Relaxed structures from a DFT study of S on Si's site at the intrinsic stacking fault on (111) in SiC (F-43m)

They can include metastable forms, forms that only their symmetry keeps from distorting, and reference structures, such as a clean host or a free molecule. Many lattices were held, and may come from another functional. Learned potentials proposed many of the starting structures, and made any amorphous part.

A periodic cell with the fault and a point defect at one site (132 C, 1 S and 131 Si atoms), relaxed in r2SCAN:
264
Lattice="9.2362 -5.3325 0 0 10.6651 0 0 0 27.6685" pbc="T T T"
Si 1.51 2.681 0.018
C 1.44 2.722 1.839
C 9.227 -5.323 1.879
C 7.67 -2.675 1.879
C 3.108 -0.033 1.887
C 6.172 -0.01 1.873
C 9.229 0.025 1.879
C 4.659 2.655 1.887
C 7.706 2.672 1.882
C 3.064 5.334 1.879
C 6.146 5.314 1.88
C 1.548 8.016 1.88
C 4.617 7.986 1.882
Si 4.662 -0.913 2.525
Si 7.708 -0.897 2.498
Si 6.199 1.749 2.525
Si 0.009 1.802 2.485
Si 1.521 4.421 2.485
Si 7.694 4.444 2.507
Si 4.592 4.464 2.512
Si 0.005 7.117 2.506
Si 3.076 7.11 2.507
Si 6.152 7.1 2.506
Si 1.507 9.786 2.512
S 3.493 1.537 2.677
C 9.235 -3.556 4.383
C 1.546 -0.888 4.39
C 4.632 -0.911 4.404
C 7.704 -0.895 4.392
C 3.114 1.755 4.422
C 6.182 1.774 4.405
C 1.538 4.443 4.383
C 4.619 4.435 4.39
C 7.701 4.441 4.393
C 0.009 7.11 4.393
C 3.081 7.105 4.393
C 6.161 7.099 4.393
Si 6.172 -1.793 5.026
Si 1.514 0.882 5.008
Si 4.669 0.857 5.031
Si 7.716 0.881 5.026
Si 0.008 3.549 5.015
Si 6.169 3.55 5.023
Si 3.07 3.577 5.007
Si 1.543 6.216 5.014
Si 4.622 6.22 5.02
Si 7.702 6.217 5.015
Si 0.001 8.883 5.02
Si 3.087 8.878 5.023
C 7.706 -4.449 6.904
C 6.169 -1.787 6.911
C 1.557 0.887 6.893
C 4.637 0.876 6.915
C 7.709 0.881 6.911
C 0.008 3.549 6.905
C 3.088 3.538 6.893
C 6.164 3.55 6.907
C 1.547 6.214 6.904
C 4.625 6.214 6.905
C 0.008 8.883 6.905
C 3.085 8.881 6.907
Si 7.707 -2.673 7.535
Si 0.009 -0.005 7.528
Si 3.092 -0.008 7.531
Si 6.173 -0.011 7.542
Si 1.546 2.661 7.528
Si 4.63 2.656 7.531
Si 7.704 2.66 7.533
Si 0.01 5.325 7.535
Si 3.086 5.324 7.528
Si 6.166 5.328 7.533
Si 1.546 7.992 7.533
Si 4.626 7.993 7.533
C 7.705 -2.672 9.421
C 0.009 -0.004 9.415
C 3.085 -0.005 9.418
C 6.167 -0.007 9.425
C 1.547 2.66 9.415
C 4.624 2.661 9.417
C 7.703 2.662 9.419
C 0.008 5.327 9.421
C 3.085 5.324 9.415
C 6.164 5.328 9.419
C 1.545 7.993 9.419
C 4.624 7.993 9.419
Si 6.164 -3.56 10.047
Si 4.625 -0.894 10.047
Si 7.705 -0.895 10.05
Si 0.007 1.773 10.046
Si 3.085 1.772 10.045
Si 6.164 1.772 10.047
Si 1.546 4.438 10.046
Si 4.625 4.438 10.045
Si 7.704 4.44 10.044
Si 0.006 7.105 10.047
Si 3.084 7.104 10.044
Si 1.546 9.771 10.045
C 4.622 -0.893 11.932
C 7.702 -0.893 11.934
C 0.005 1.774 11.931
C 3.083 1.774 11.931
C 6.162 1.774 11.932
C 1.544 4.439 11.931
C 4.622 4.44 11.931
C 7.702 4.441 11.93
C 0.004 7.106 11.932
C 3.083 7.105 11.93
C 6.161 7.107 11.932
C 1.543 9.773 11.931
Si 7.701 -4.447 12.564
Si 6.161 -1.781 12.565
Si 1.543 0.885 12.564
Si 4.622 0.886 12.564
Si 7.701 0.885 12.565
Si 0.004 3.551 12.565
Si 3.083 3.551 12.564
Si 6.161 3.552 12.563
Si 1.543 6.217 12.564
Si 4.622 6.218 12.564
Si 0.004 8.884 12.564
Si 3.082 8.884 12.563
C 7.698 -4.446 14.454
C 6.158 -1.779 14.455
C 1.541 0.887 14.454
C 4.619 0.887 14.454
C 7.698 0.887 14.455
C 0.002 3.553 14.455
C 3.08 3.553 14.454
C 6.159 3.554 14.454
C 1.54 6.219 14.454
C 4.619 6.219 14.454
C 0.001 8.886 14.454
C 3.08 8.885 14.454
Si 4.618 -0.89 15.086
Si 7.698 -0.89 15.086
Si 0.001 1.776 15.086
Si 3.079 1.776 15.086
Si 6.158 1.776 15.086
Si 1.54 4.442 15.086
Si 4.619 4.442 15.086
Si 7.698 4.442 15.086
Si 0.001 7.109 15.086
Si 3.079 7.108 15.086
Si 6.158 7.108 15.086
Si 1.54 9.775 15.086
C 9.234 -3.555 16.977
C 4.616 -0.889 16.976
C 7.695 -0.889 16.977
C 3.076 1.778 16.977
C 6.155 1.778 16.977
C 9.234 1.777 16.977
C 1.537 4.444 16.977
C 4.616 4.444 16.977
C 7.695 4.444 16.977
C 3.077 7.11 16.977
C 6.155 7.11 16.977
C 1.537 9.776 16.977
Si 6.155 -1.777 17.603
Si 9.234 -1.777 17.603
Si 1.536 0.889 17.604
Si 4.615 0.889 17.603
Si 7.694 0.889 17.603
Si 3.076 3.555 17.604
Si 6.155 3.555 17.604
Si 9.234 3.555 17.604
Si 1.537 6.222 17.604
Si 4.616 6.221 17.604
Si 7.694 6.221 17.604
Si 3.076 8.888 17.604
C 6.152 -1.776 19.489
C 9.231 -1.776 19.488
C 1.534 0.89 19.49
C 4.612 0.891 19.488
C 7.692 0.891 19.489
C 3.073 3.557 19.49
C 6.152 3.557 19.489
C 9.231 3.556 19.49
C 1.535 6.223 19.489
C 4.613 6.223 19.49
C 7.692 6.223 19.489
C 3.074 8.889 19.489
Si 7.691 -2.664 20.117
Si 3.073 0.002 20.118
Si 6.151 0.003 20.116
Si 9.231 0.002 20.117
Si 1.533 2.668 20.118
Si 4.612 2.668 20.118
Si 7.691 2.668 20.118
Si 3.073 5.335 20.119
Si 6.152 5.334 20.118
Si 9.23 5.334 20.119
Si 1.534 8.001 20.118
Si 4.613 8.001 20.118
C 4.61 -2.662 22.005
C 7.688 -2.663 22.002
C 3.069 0.004 22.004
C 6.147 0.005 22.001
C 9.227 0.004 22.002
C 1.53 2.67 22.004
C 4.609 2.67 22.004
C 7.688 2.669 22.005
C 3.071 5.337 22.006
C 6.149 5.335 22.006
C 9.227 5.335 22.006
C 1.531 8.003 22.005
Si 9.226 -3.551 22.631
Si 4.609 -0.884 22.631
Si 7.686 -0.884 22.628
Si 3.069 1.782 22.631
Si 6.148 1.781 22.631
Si 9.228 1.781 22.632
Si 1.53 4.448 22.632
Si 4.609 4.447 22.634
Si 7.687 4.447 22.635
Si 3.07 7.115 22.635
Si 6.149 7.114 22.632
Si 1.53 9.78 22.634
C 9.223 -3.55 24.516
C 1.528 -0.882 24.522
C 4.607 -0.883 24.519
C 7.681 -0.881 24.509
C 3.067 1.783 24.518
C 6.145 1.782 24.519
C 9.226 1.782 24.518
C 4.606 4.448 24.522
C 7.684 4.447 24.524
C 1.526 4.45 24.516
C 3.068 7.118 24.524
C 6.147 7.114 24.518
Si 3.069 -1.769 25.15
Si 6.147 -1.773 25.144
Si 9.219 -1.769 25.141
Si 1.525 0.899 25.147
Si 4.606 0.894 25.142
Si 7.686 0.893 25.144
Si 3.062 3.56 25.147
Si 6.143 3.557 25.15
Si 9.225 3.559 25.148
Si 1.528 6.226 25.148
Si 4.608 6.226 25.148
Si 7.686 6.226 25.148
C 3.071 -1.765 27.048
C 6.144 -1.774 27.03
C 9.214 -1.766 27.011
C 1.524 0.902 27.033
C 4.607 0.894 27.037
C 7.685 0.896 27.03
C 3.058 3.559 27.033
C 6.141 3.553 27.048
C 9.225 3.56 27.035
C 1.53 6.228 27.035
C 4.607 6.226 27.035
C 7.685 6.224 27.035
Si 3.058 0.023 27.638
Si 4.585 2.67 27.638
Si 9.228 -5.326 27.663
Si 4.612 -2.663 27.664
Si 7.687 -2.659 27.66
Si 6.156 -0.001 27.658
Si 9.224 0.002 27.66
Si 7.69 2.667 27.664
Si 3.067 5.334 27.663
Si 6.145 5.335 27.662
Si 1.529 8.006 27.662

A periodic cell with the fault and a point defect at one site (132 C, 1 S and 131 Si atoms), relaxed in r2SCAN:
264
Lattice="9.2362 -5.3325 0 0 10.6651 0 0 0 27.6685" pbc="T T T"
C 3.078 -0.018 1.833
C 1.524 2.675 1.833
C 4.633 2.675 1.833
C 4.613 -2.654 1.876
C 7.71 -2.669 1.876
C 0 0 1.879
C 6.156 0 1.879
C 7.682 2.664 1.876
C 0.008 5.321 1.876
C 3.078 5.331 1.879
C 6.148 5.321 1.876
C 1.544 8.011 1.876
S 3.078 1.777 1.994
Si 6.157 -3.555 2.512
Si 9.23 -3.572 2.538
Si 4.636 -0.886 2.538
Si 7.703 -0.893 2.516
Si 6.164 1.76 2.538
Si 7.69 4.44 2.516
Si 1.55 4.458 2.538
Si 4.606 4.458 2.538
Si -0.001 7.11 2.512
Si 3.078 7.117 2.517
Si 1.521 9.779 2.538
C 6.157 -3.555 4.396
C 1.538 -0.883 4.405
C 4.618 -0.883 4.405
C 7.698 -0.89 4.398
C 0.005 1.774 4.405
C 6.152 1.774 4.405
C 1.545 4.441 4.405
C 4.612 4.441 4.405
C 7.694 4.442 4.398
C -0.001 7.11 4.396
C 3.078 7.112 4.398
C 3.078 1.777 4.512
Si 7.699 -4.446 5.031
Si 3.078 -1.772 5.028
Si 6.157 -1.775 5.031
Si 1.568 0.905 5.04
Si 4.589 0.905 5.04
Si 7.694 0.887 5.031
Si 3.078 3.521 5.04
Si 0.005 3.552 5.029
Si 6.152 3.552 5.029
Si 1.542 6.22 5.031
Si 4.615 6.22 5.031
Si -0.001 8.89 5.031
C 3.078 -1.775 6.913
C 6.16 -1.779 6.914
C 1.526 0.881 6.933
C 4.631 0.881 6.933
C 7.699 0.887 6.914
C 0.002 3.554 6.913
C 3.078 3.57 6.933
C 6.155 3.553 6.913
C 9.233 3.554 6.914
C 1.54 6.224 6.914
C 4.617 6.224 6.914
C 7.694 6.219 6.914
Si 4.618 -2.664 7.54
Si 7.698 -2.668 7.54
Si 3.078 0.005 7.545
Si 6.159 -0.002 7.548
Si 1.543 2.664 7.545
Si 4.613 2.663 7.544
Si 7.695 2.665 7.54
Si 0.002 5.331 7.54
Si 3.078 5.335 7.548
Si 6.155 5.331 7.54
Si 9.234 5.331 7.548
Si 1.539 8.001 7.54
C 4.618 -2.665 9.426
C 7.697 -2.668 9.426
C 3.078 -0.001 9.431
C 6.162 -0.004 9.434
C 1.538 2.666 9.431
C 4.618 2.666 9.431
C 7.695 2.665 9.427
C 0.001 5.331 9.426
C 3.078 5.338 9.434
C 6.155 5.332 9.426
C 9.23 5.329 9.434
C 1.538 8 9.426
Si 6.157 -3.555 10.051
Si 1.537 -0.888 10.054
Si 4.619 -0.888 10.054
Si 7.699 -0.891 10.055
Si -0.001 1.776 10.054
Si 3.078 1.777 10.054
Si 6.157 1.775 10.054
Si 1.54 4.444 10.054
Si 4.616 4.444 10.054
Si 7.693 4.442 10.055
Si -0.001 7.109 10.051
Si 3.078 7.113 10.055
C 9.235 -3.556 11.939
C 4.618 -0.89 11.939
C 7.698 -0.891 11.94
C 3.078 1.777 11.94
C 6.157 1.776 11.939
C 9.235 1.776 11.937
C 1.539 4.443 11.939
C 4.617 4.443 11.939
C 7.694 4.442 11.94
C 3.078 7.111 11.94
C 6.156 7.109 11.937
C 1.538 9.775 11.939
Si 3.078 -1.777 12.569
Si 6.157 -1.778 12.568
Si 1.538 0.888 12.568
Si 4.617 0.888 12.568
Si 7.696 0.887 12.568
Si 0 3.554 12.569
Si 3.078 3.554 12.568
Si 6.156 3.554 12.569
Si 9.235 3.554 12.568
Si 1.539 6.221 12.568
Si 4.617 6.221 12.568
Si 7.695 6.22 12.568
C 6.157 -1.779 14.458
C 1.538 0.887 14.459
C 4.617 0.888 14.459
C 7.696 0.887 14.458
C -0.001 3.553 14.459
C 3.078 3.554 14.459
C 6.156 3.554 14.459
C 9.235 3.554 14.458
C 1.538 6.22 14.458
C 4.617 6.22 14.458
C 7.695 6.22 14.458
C 3.078 8.887 14.459
Si 9.235 -3.556 15.087
Si 4.617 -0.89 15.087
Si 7.696 -0.89 15.087
Si 3.077 1.776 15.086
Si 6.156 1.776 15.087
Si 9.235 1.776 15.087
Si 1.538 4.442 15.087
Si 4.617 4.443 15.087
Si 7.695 4.442 15.087
Si 3.077 7.109 15.087
Si 6.156 7.109 15.087
Si 1.538 9.775 15.087
C 9.235 -3.557 16.977
C 4.617 -0.89 16.977
C 7.695 -0.89 16.977
C 3.077 1.776 16.977
C 6.156 1.776 16.977
C 9.235 1.776 16.977
C 1.538 4.442 16.977
C 4.617 4.442 16.977
C 7.695 4.442 16.977
C 3.077 7.108 16.977
C 6.156 7.109 16.977
C 1.538 9.775 16.977
Si 6.156 -1.779 17.601
Si 9.235 -1.779 17.601
Si 1.538 0.887 17.601
Si 4.617 0.887 17.601
Si 7.695 0.887 17.601
Si 3.077 3.553 17.601
Si 6.156 3.554 17.601
Si 9.235 3.553 17.601
Si 1.538 6.22 17.601
Si 4.617 6.22 17.601
Si 7.695 6.22 17.601
Si 3.077 8.886 17.601
C 6.155 -1.779 19.486
C 9.234 -1.779 19.487
C 1.538 0.887 19.486
C 4.616 0.887 19.486
C 7.695 0.887 19.486
C 3.077 3.553 19.486
C 6.156 3.553 19.487
C 9.235 3.553 19.486
C 1.537 6.219 19.486
C 4.617 6.219 19.486
C 7.695 6.22 19.486
C 3.077 8.885 19.487
Si 7.694 -2.668 20.112
Si 3.077 -0.002 20.112
Si 6.155 -0.002 20.111
Si 9.234 -0.001 20.112
Si 1.537 2.665 20.111
Si 4.617 2.664 20.112
Si 7.696 2.665 20.112
Si 3.077 5.33 20.111
Si 6.156 5.331 20.112
Si 9.235 5.331 20.111
Si 1.538 7.996 20.112
Si 4.617 7.996 20.112
C 7.694 -2.667 21.999
C 3.077 -0.002 21.998
C 6.155 -0.001 21.997
C 9.233 -0.001 21.999
C 1.537 2.665 21.998
C 4.617 2.665 21.998
C 7.697 2.665 21.999
C 3.077 5.33 21.997
C 6.157 5.331 21.999
C 1.538 7.996 21.999
C 4.616 7.995 21.999
C -0.001 10.664 21.997
Si 9.233 -3.556 22.621
Si 4.617 -0.892 22.622
Si 7.693 -0.889 22.623
Si 3.077 1.776 22.621
Si 6.158 1.777 22.622
Si 9.235 1.776 22.625
Si 1.537 4.443 22.622
Si 4.618 4.443 22.622
Si 7.697 4.443 22.623
Si 3.077 7.106 22.623
Si 6.156 7.108 22.625
Si 1.538 9.773 22.622
C 9.232 -3.555 24.507
C 4.617 -0.893 24.507
C 7.692 -0.888 24.509
C 3.078 1.776 24.509
C 6.159 1.778 24.508
C 9.235 1.776 24.514
C 1.536 4.444 24.507
C 4.62 4.444 24.508
C 7.7 4.445 24.509
C 3.078 7.105 24.509
C 6.156 7.109 24.514
C 1.538 9.772 24.507
Si 6.156 -1.778 25.14
Si 9.231 -1.776 25.129
Si 1.533 0.885 25.125
Si 4.623 0.885 25.125
Si 7.696 0.888 25.14
Si 3.078 3.56 25.125
Si 6.161 3.557 25.13
Si 1.539 6.22 25.14
Si 4.617 6.22 25.14
Si 7.696 6.22 25.14
Si -0.001 8.887 25.14
Si 3.078 8.881 25.129
C 6.159 -1.779 27.031
C 9.231 -1.776 27.014
C 1.527 0.882 27.009
C 4.628 0.881 27.009
C 7.698 0.887 27.031
C 3.078 3.567 27.009
C 6.161 3.557 27.015
C 9.234 3.553 27.031
C 1.538 6.223 27.031
C 4.618 6.223 27.031
C 7.694 6.22 27.031
C 3.078 8.882 27.014
Si 3.078 0.004 27.603
Si 1.543 2.663 27.604
Si 4.613 2.663 27.604
Si 4.618 -2.663 27.654
Si 7.699 -2.669 27.654
Si 6.16 -0.003 27.651
Si 7.693 2.664 27.654
Si 0.003 5.33 27.654
Si 3.078 5.336 27.652
Si 6.154 5.33 27.654
Si 9.231 5.329 27.652
Si 1.539 8.002 27.654

A periodic cell with the fault and a point defect at one site (132 C, 1 S and 131 Si atoms), relaxed in r2SCAN:
264
Lattice="9.2362 -5.3325 0 0 10.6651 0 0 0 27.6685" pbc="T T T"
Si 4.625 -2.67 0.006
Si 7.709 -2.652 0.028
Si 3.085 -0.017 0.028
Si 6.157 0 0.002
Si 1.528 2.681 0.027
Si 4.612 2.663 0.006
Si 7.679 2.669 0.028
Si 0 5.34 0.006
Si 3.079 5.333 0.002
Si 6.151 5.316 0.027
Si 1.558 8.002 0.028
C 4.62 -2.667 1.888
C 7.703 -2.668 1.895
C 3.074 -0.003 1.895
C 6.157 0.001 1.886
C 1.534 2.664 1.895
C 4.615 2.665 1.888
C 7.696 2.673 1.895
C 0 5.336 1.888
C 3.078 5.333 1.886
C 6.162 5.329 1.895
C 1.54 8.005 1.895
C 0 0 2.002
Si 6.163 -3.558 2.519
Si 1.51 -0.872 2.53
Si 4.616 -0.89 2.522
Si 7.699 -0.889 2.522
Si 0 1.744 2.53
Si 3.073 1.775 2.519
Si 6.157 1.781 2.522
Si 1.536 4.443 2.522
Si 4.62 4.442 2.522
Si 7.726 4.461 2.53
Si 0 7.117 2.519
Si 3.079 7.114 2.522
C 6.16 -3.556 4.403
C 1.552 -0.896 4.423
C 4.62 -0.891 4.404
C 7.697 -0.886 4.404
C 0 1.793 4.423
C 3.077 1.776 4.403
C 6.155 1.777 4.404
C 1.539 4.447 4.404
C 4.616 4.442 4.405
C 7.684 4.437 4.423
C 0 7.113 4.403
C 3.081 7.109 4.404
Si 7.701 -4.446 5.035
Si 3.081 -1.779 5.038
Si 6.16 -1.779 5.03
Si 1.535 0.886 5.035
Si 4.616 0.888 5.03
Si 7.697 0.891 5.03
Si 0 3.558 5.038
Si 3.076 3.554 5.03
Si 6.155 3.554 5.038
Si 1.539 6.224 5.03
Si 4.62 6.22 5.03
Si 0 8.893 5.035
C 7.696 -4.443 6.921
C 3.084 -1.781 6.923
C 6.159 -1.778 6.916
C 1.54 0.889 6.922
C 4.617 0.888 6.916
C 7.697 0.891 6.916
C 0 3.561 6.924
C 3.077 3.555 6.916
C 6.152 3.552 6.923
C 1.54 6.223 6.916
C 4.619 6.22 6.916
C 0 8.887 6.922
Si 4.621 -2.668 7.544
Si 7.698 -2.665 7.544
Si 0 0 7.544
Si 3.079 -0.001 7.544
Si 6.158 0 7.541
Si 1.538 2.667 7.544
Si 4.616 2.665 7.545
Si 7.696 2.667 7.544
Si 0 5.336 7.544
Si 3.079 5.333 7.541
Si 6.158 5.331 7.544
Si 1.541 8 7.544
C 4.62 -2.667 9.43
C 7.698 -2.666 9.43
C 0 0 9.43
C 3.08 -0.001 9.43
C 6.158 0 9.427
C 1.54 2.667 9.43
C 4.617 2.665 9.43
C 7.697 2.666 9.43
C 0.001 5.335 9.43
C 3.079 5.333 9.428
C 6.157 5.332 9.43
C 1.54 7.999 9.43
Si 6.159 -3.555 10.054
Si 1.54 -0.889 10.054
Si 4.619 -0.889 10.053
Si 7.698 -0.888 10.053
Si 0.001 1.777 10.054
Si 3.078 1.777 10.054
Si 6.157 1.777 10.053
Si 1.54 4.444 10.053
Si 4.618 4.443 10.053
Si 7.697 4.444 10.054
Si 0 7.111 10.054
Si 3.08 7.11 10.053
C 6.159 -3.556 11.94
C 1.54 -0.889 11.939
C 4.619 -0.889 11.939
C 7.698 -0.889 11.939
C 0.001 1.777 11.939
C 3.079 1.777 11.94
C 6.158 1.777 11.939
C 1.54 4.444 11.939
C 4.619 4.443 11.939
C 7.698 4.443 11.939
C 0.001 7.11 11.94
C 3.08 7.11 11.939
Si 7.698 -4.444 12.568
Si 3.08 -1.778 12.568
Si 6.159 -1.778 12.568
Si 1.54 0.888 12.568
Si 4.619 0.888 12.568
Si 7.698 0.889 12.568
Si 0.001 3.555 12.568
Si 3.079 3.555 12.568
Si 6.158 3.555 12.568
Si 1.54 6.221 12.568
Si 4.619 6.221 12.568
Si 0.001 8.887 12.569
C 7.698 -4.444 14.459
C 3.08 -1.778 14.458
C 6.158 -1.778 14.458
C 1.54 0.889 14.459
C 4.619 0.889 14.458
C 7.698 0.889 14.458
C 0.001 3.555 14.458
C 3.08 3.555 14.458
C 6.158 3.555 14.458
C 1.54 6.221 14.459
C 4.619 6.221 14.459
C 0.001 8.888 14.459
Si 6.158 -3.555 15.087
Si 1.54 -0.889 15.087
Si 4.619 -0.889 15.087
Si 7.698 -0.889 15.086
Si 0.001 1.777 15.087
Si 3.08 1.777 15.087
Si 6.159 1.777 15.086
Si 1.54 4.444 15.087
Si 4.619 4.444 15.087
Si 7.698 4.444 15.087
Si 0.001 7.11 15.087
Si 3.08 7.11 15.087
C 6.158 -3.555 16.978
C 1.54 -0.888 16.977
C 4.619 -0.888 16.977
C 7.698 -0.889 16.977
C 0.001 1.777 16.977
C 3.08 1.778 16.978
C 6.159 1.778 16.977
C 1.541 4.444 16.977
C 4.619 4.444 16.977
C 7.698 4.444 16.977
C 0.001 7.11 16.978
C 3.079 7.11 16.977
Si 7.698 -4.443 17.601
Si 3.079 -1.777 17.601
Si 6.158 -1.777 17.601
Si 1.541 0.889 17.601
Si 4.62 0.889 17.601
Si 7.698 0.888 17.601
Si 0.001 3.555 17.6
Si 3.08 3.556 17.601
Si 6.159 3.555 17.6
Si 1.54 6.221 17.601
Si 4.618 6.222 17.601
Si 0.001 8.887 17.601
C 7.697 -4.443 19.487
C 3.079 -1.777 19.486
C 6.157 -1.776 19.487
C 1.541 0.889 19.486
C 4.621 0.89 19.487
C 7.698 0.887 19.487
C 0.001 3.554 19.485
C 3.081 3.556 19.487
C 6.16 3.556 19.486
C 1.54 6.22 19.487
C 4.618 6.222 19.487
C 0.001 8.887 19.487
Si 4.617 -2.665 20.112
Si 7.696 -2.665 20.11
Si 0.001 0 20.11
Si 3.082 0.001 20.111
Si 6.159 0 20.115
Si 1.542 2.667 20.111
Si 4.621 2.668 20.112
Si 7.698 2.665 20.111
Si 0.001 5.33 20.112
Si 3.08 5.333 20.115
Si 6.157 5.334 20.111
Si 1.541 7.997 20.111
C 4.615 -2.664 21.999
C 7.695 -2.664 21.996
C 0.001 0 21.998
C 3.083 0.002 21.997
C 6.158 0 22.004
C 1.543 2.668 21.997
C 4.623 2.669 21.999
C 7.698 2.663 21.997
C 0.001 5.328 21.999
C 3.08 5.333 22.004
C 6.156 5.334 21.997
C 1.54 7.995 21.997
Si 6.154 -3.552 22.618
Si 1.546 -0.892 22.614
Si 4.619 -0.889 22.629
Si 7.698 -0.889 22.629
Si 0.001 1.784 22.614
Si 3.085 1.78 22.618
Si 6.159 1.778 22.629
Si 1.54 4.444 22.629
Si 4.619 4.444 22.629
Si 7.692 4.441 22.614
Si 0.001 7.104 22.619
Si 3.08 7.11 22.629
C 6.153 -3.552 24.503
C 1.551 -0.895 24.498
C 4.621 -0.89 24.52
C 7.697 -0.886 24.52
C 0 1.79 24.497
C 3.083 1.78 24.503
C 6.156 1.776 24.52
C 1.54 4.446 24.52
C 4.617 4.443 24.52
C 7.686 4.438 24.498
C 0 7.105 24.503
C 3.081 7.109 24.52
Si 7.702 -4.446 25.092
Si 3.083 -1.779 25.141
Si 6.161 -1.779 25.143
Si 1.535 0.886 25.092
Si 4.615 0.887 25.143
Si 7.697 0.892 25.143
Si 0 3.559 25.141
Si 3.076 3.553 25.143
Si 6.154 3.553 25.141
Si 1.54 6.225 25.143
Si 4.622 6.219 25.143
Si 0 8.893 25.092
C 7.682 -4.435 26.991
C 3.078 -1.777 27.037
C 6.166 -1.788 27.034
C 1.555 0.898 26.991
C 4.605 0.887 27.034
C 7.702 0.902 27.034
C 3.07 3.545 27.034
C 0 3.554 27.037
C 6.158 3.556 27.037
C 1.534 6.234 27.034
C 4.632 6.219 27.034
C 0 8.87 26.991
S 0 0 27.151
